Computed values

Task: estimate the r²SCAN result for TaTl2KO4 (Cm, monoclinic) ((001)-plane biaxial strain: -1.5%) (remark: without LO-TO splitting).
Answer: highest phonon wavenumber at q = 0 (without LO–TO splitting) 851 cm^-1

Task: estimate the HSE06 result for CuRh2Y2 (Immm, orthorhombic).
Answer: Debye temperature derived from elastic moduli 265.6 K